Simulation summary

Calculations on the Cu_Al-O_i pair in aluminium (space group Fm-3m) (108-site supercell, 2.17 Å apart, sharing no host neighbours, O beside 3 Al) with r2SCAN yield a relaxation volume change ΔV_rel on pairing of 2.4 Å³, a greatest distance moved by a host atom of 0.12 Å, a Bader charge on Cu of -0.98 e, a closest Cu-Al contact of 2.53 Å, a displacement of Cu from the ideal lattice site of 0.37 Å and a Bader charge on O of -1.74 e.